Hf3ZrO8 (P-42m) (+2% strain along [001], no Poisson relaxation) was studied in PBEsol, where its ⟨d_NN⟩ equals 2.045 Å, its shortest Hf–neighbor distance in the first coordination shell equals 2.037 Å and its longest Hf bond length in the first coordination shell equals 2.048 Å. A 2D slab of InI3 was studied in r2SCAN, where its ⟨d_NN⟩ equals 2.939 Å, its thickness t measured between outermost atomic centres equals 3.404 Å, its a equals 7.366 Å and its I-site bond length averaged over the 2 nearest neighbours equals 2.939 Å. Fe2Co2Ni (I4mm) (+1.2% shear, axes [110] and [001]) was studied in PBEsol, where its ⟨d_NN⟩ equals 2.386 Å, its shortest Fe–neighbor distance in the first coordination shell equals 2.391 Å and its longest Fe bond length in the first coordination shell equals 2.808 Å. InTe (C2/m) (on the lattice of InSe) was studied in PBE+D3(BJ), where its ⟨d_NN⟩ equals 2.766 Å and its Te-site bond length averaged over the 3 nearest neighbours equals 2.829 Å. Within LDA, La2ScV (Pmm2) (on the lattice of La2ScNb) is found to have a ⟨d_NN⟩ of 3.094 Å and a V-site bond length averaged over the 12 nearest neighbours of 3.244 Å. Within PBE, Hf2SnSiO8 (I-4m2) (ε_biax = +3% in the (001) plane, all other strains zero) is found to have a ⟨d_NN⟩ of 1.879 Å, a shortest Si–neighbor distance in the first coordination shell of 1.674 Å and a longest Si bond length in the first coordination shell of 1.674 Å. TiRh2CuAl8 (Cmmm) (+3% strain along [001], no Poisson relaxation) was studied in PBE, where its ⟨d_NN⟩ equals 2.614 Å, its shortest Rh–neighbor distance in the first coordination shell equals 2.605 Å and its longest Rh bond length in the first coordination shell equals 2.731 Å. NaCl-type ZnTe (keeping the MnTe lattice) was studied in PBEsol, where its ⟨d_NN⟩ equals 2.802 Å and its Zn-site bond length averaged over the 6 nearest neighbours equals 2.802 Å. Within PBEsol, a 2D slab of V2MoReSeS7 is found to have a ⟨d_NN⟩ of 2.346 Å, a thickness t measured between outermost atomic centres of 3.287 Å, an a of 3.121 Å, a lattice constant b of 10.81 Å and a V-site bond length averaged over the 6 nearest neighbours of 2.329 Å. Within PBEsol, HfZr2N3 (I4/mmm) (+1.6% uniaxial strain along [001], other dimensions held) is found to have a ⟨d_NN⟩ of 2.252 Å, a shortest Hf–neighbor distance in the first coordination shell of 2.235 Å and a longest Hf bond length in the first coordination shell of 2.267 Å. Within PBE+D3(BJ), MgCuO2 (P4mm) (on the lattice of MgSnO2) is found to have a ⟨d_NN⟩ of 1.942 Å and a Cu-site bond length averaged over the 4 nearest neighbours of 1.942 Å. Within PBE, paratellurite (TeO2) (ε_biax = +1.6% in the (001) plane, all other strains zero) is found to have a ⟨d_NN⟩ of 1.908 Å, a shortest O–neighbor distance in the first coordination shell of 1.908 Å and a longest O bond length in the first coordination shell of 1.908 Å. NbWS3Se (P3m1) (+2% strain along [11-20], no Poisson relaxation) was studied in PBE+D3(BJ), where its ⟨d_NN⟩ equals 2.457 Å, its shortest Nb–neighbor distance in the first coordination shell equals 2.458 Å and its longest Nb bond length in the first coordination shell equals 2.470 Å. Within PBEsol, Ag3Au3Sn2 (Pm) (keeping the Ag3Cu3Sn2 lattice) is found to have a ⟨d_NN⟩ of 2.776 Å and an Au-site bond length averaged over the 12 nearest neighbours of 2.835 Å. A 2D slab of GeInSbTe4 (keeping the GeBiSbTe4 lattice) was studied in PBE, where its ⟨d_NN⟩ equals 2.959 Å, its thickness t measured between outermost atomic centres equals 10.82 Å and its In-site bond length averaged over the 6 nearest neighbours equals 3.041 Å. Sn2S3Se (Imm2) (ε_biax = +1.5% in the (001) plane, all other strains zero) was studied in r2SCAN, where its ⟨d_NN⟩ equals 2.605 Å, its shortest Sn–neighbor distance in the first coordination shell equals 2.577 Å and its longest Sn bond length in the first coordination shell equals 2.720 Å. Within PBE, GeSiO4 (Fmmm) (keeping the SnSiO4 lattice) is found to have a ⟨d_NN⟩ of 1.743 Å and a Ge-site bond length averaged over the 4 nearest neighbours of 1.834 Å. Within PBE, Zr2VRu3Si3 (Amm2) (+5.4% shear strain between [100] and [010]) is found to have a ⟨d_NN⟩ of 2.503 Å, a shortest V–neighbor distance in the first coordination shell of 2.506 Å and a longest V bond length in the first coordination shell of 3.062 Å. Within LDA, Mo4As3P (C2) (ε_biax = +1% in the (100) plane, all other strains zero) is found to have a ⟨d_NN⟩ of 2.486 Å, a shortest Mo–neighbor distance in the first coordination shell of 2.467 Å and a longest Mo bond length in the first coordination shell of 2.570 Å. Within r2SCAN, Zr8Al4CN3 (P-3m1) (on the lattice of Ti8Al4CN3) is found to have a ⟨d_NN⟩ of 2.300 Å and a Zr-site bond length averaged over the 3 nearest neighbours of 2.153 Å. Within PBE, Ag3Cu3Sn2 (Pmm2) (+1.5% shear, axes [010] and [001]) is found to have a ⟨d_NN⟩ of 2.794 Å, a shortest Sn–neighbor distance in the first coordination shell of 2.811 Å and a longest Sn bond length in the first coordination shell of 3.066 Å. Within r2SCAN, Ti2CN (R-3m) (+4.5% shear, axes [0001] and [11-20]) is found to have a ⟨d_NN⟩ of 2.098 Å, a shortest C–neighbor distance in the first coordination shell of 2.105 Å and a longest C bond length in the first coordination shell of 2.158 Å. Within PBEsol, Pb2Si4C3Ge3 (P3m1) (on the lattice of Sn2Si4C3Ge3) is found to have a ⟨d_NN⟩ of 2.134 Å and a mean first-shell distance at the Pb site of 2.245 Å. CdSn3S4 (R-3m) (+3% strain along [0001], no Poisson relaxation) was studied in PBE, where its ⟨d_NN⟩ equals 2.897 Å, its shortest Cd–neighbor distance in the first coordination shell equals 2.821 Å and its longest Cd bond length in the first coordination shell equals 2.821 Å.